Calculated properties

Task: estimate the HISS result for tetragonal calcium tungstate (geometry: r2SCAN).
Answer: calculated band gap 6.5 eV